Crystal & Space group & Case & measured & Functional & Result \\
\hline
orthorhombic Gd₃NF₆ & Imm2, No. 44 & - & - & r²SCAN & ρ 7.52 g/cm^3; energy above the convex hull of competing phases 98 meV/atom; cohesive energy E_c 6.01 eV/atom \\
monoclinic MgZnSbN₃ & P2₁, No. 4 & - & - & r²SCAN+rVV10 & ρ 5.35 g/cm^3; energy above the convex hull of competing phases 17 meV/atom; cohesive energy E_c 3.75 eV/atom \\
CaY2Sn2 & P4/mbm & - & - & GGA-PBE & ρ 5.19 g/cm^3; energy above the convex hull of competing phases 74 meV/atom; cohesive energy E_c 4.00 eV/atom; N(E_F) 0.58 per eV per atom \\
tetragonal YbBe₂Si₂ & I4/mmm, No. 139 & - & - & r²SCAN & ρ 5.72 g/cm^3; energy above the convex hull of competing phases 28 meV/atom; cohesive energy E_c 4.14 eV/atom; N(E_F) 0.24 per eV per atom \\
hexagonal Tl₃AsO₄ & P6₃, No. 173 & - & - & r²SCAN & ρ 7.26 g/cm^3; energy above the convex hull of competing phases -91 meV/atom; cohesive energy E_c 3.75 eV/atom \\
tetragonal ordered Sr₀.₅Ca₀.₅Tl₃ & P4/mmm, No. 123 & - & - & r²SCAN & ρ 9.65 g/cm^3; energy above the convex hull of competing phases 16 meV/atom; cohesive energy E_c 2.34 eV/atom; N(E_F) 0.50 per eV per atom \\
orthorhombic InSnTeI & Pmn2₁, No. 31 & - & - & r²SCAN+rVV10 & ρ 5.97 g/cm^3; energy above the convex hull of competing phases 25 meV/atom; cohesive energy E_c 2.91 eV/atom \\
monoclinic LuIn₁₁P₁₂S₄₈ & P2, No. 3 & spin-restricted & - & r²SCAN+rVV10 & ρ 3.20 g/cm^3; cohesive energy E_c 3.64 eV/atom \\
monoclinic Cu₂InCrSe₄ & Pm, No. 6 & - & - & r²SCAN & ρ 6.12 g/cm^3; energy above the convex hull of competing phases 103 meV/atom; cohesive energy E_c 3.46 eV/atom \\
hexagonal MoGa₂Al₃ & P6₃22, No. 182 & - & - & r²SCAN & ρ 5.74 g/cm^3; energy above the convex hull of competing phases 88 meV/atom; cohesive energy E_c 3.83 eV/atom; N(E_F) 0.15 per eV per atom \\
trigonal TlGa(BO₃)₂ & P312, No. 149 & - & - & r²SCAN & ρ 6.43 g/cm^3; cohesive energy E_c 5.39 eV/atom \\
orthorhombic LaIr₂B₂ & Fddd, No. 70 & - & - & r²SCAN+rVV10 & ρ 11.90 g/cm^3; energy above the convex hull of competing phases -54 meV/atom; cohesive energy E_c 7.23 eV/atom; N(E_F) 0.41 per eV per atom \\
GeF2 & Pnma & - & GeF2 (orthorhombic, P212121): density = 3.64 g/cm³ (298 K) & r²SCAN+D4 & ρ 3.88 g/cm^3; energy above the convex hull of competing phases 16 meV/atom \\
orthorhombic PbI₂ & Pmma, No. 51 & - & PbI2 (CdI2 type, P-3m1): density = 6.211 g/cm³ (X-ray density); PbI2 (P-3m1): cohesive energy = 2.02 eV per atom (heats of formation) & r²SCAN+rVV10 & ρ 5.85 g/cm^3; energy above the convex hull of competing phases 136 meV/atom; cohesive energy E_c 2.60 eV/atom \\
hexagonal CaMg₂GaN₃ & P6₃mc, No. 186 & - & - & r²SCAN & ρ 3.77 g/cm^3; cohesive energy E_c 4.12 eV/atom \\
tetragonal BaPt₃P & P4mm, No. 99 & - & - & GGA-PBEsol & ρ 13.27 g/cm^3; N(E_F) 0.63 per eV per atom \\
GeSe & Cmc21 & - & GeSe (Pnma): density = 5.6 g/cm³, cohesive energy = 642 kJ/mol, or 3.33 eV per atom (heats of formation) & r²SCAN+rVV10 & ρ 5.28 g/cm^3; energy above the convex hull of competing phases 36 meV/atom; cohesive energy E_c 3.59 eV/atom \\
rhombohedral PbInCl₃ & R3c, No. 161 & - & - & r²SCAN & ρ 4.49 g/cm^3; energy above the convex hull of competing phases 37 meV/atom; cohesive energy E_c 3.02 eV/atom \\
Tl2MgZrS4 & C2/c & - & - & r²SCAN & ρ 5.80 g/cm^3; cohesive energy E_c 4.21 eV/atom \\
tetragonal Cs₂K₇O₃I₃ & P4/mmm, No. 123 & - & - & r²SCAN+rVV10 & ρ 3.40 g/cm^3; energy above the convex hull of competing phases 36 meV/atom; cohesive energy E_c 2.81 eV/atom \\
tetragonal RbMgAs & P4/nmm, No. 129 & - & - & r²SCAN+rVV10 & ρ 3.63 g/cm^3; energy above the convex hull of competing phases -118 meV/atom; cohesive energy E_c 2.74 eV/atom \\
hexagonal ordered LaPdAs₀.₅P₀.₅ & P6̄m2, No. 187 & - & - & r²SCAN & ρ 7.57 g/cm^3; energy above the convex hull of competing phases 7 meV/atom; cohesive energy E_c 5.13 eV/atom; N(E_F) 0.14 per eV per atom \\
monoclinic Ra₃Ga₃NbSi₂O₁₄ & C2, No. 5 & - & - & r²SCAN & ρ 6.20 g/cm^3; energy above the convex hull of competing phases 20 meV/atom; cohesive energy E_c 5.78 eV/atom \\
Li2PbSiS4 & I-42m & - & - & r²SCAN & ρ 3.84 g/cm^3; energy above the convex hull of competing phases -9 meV/atom; cohesive energy E_c 3.90 eV/atom \\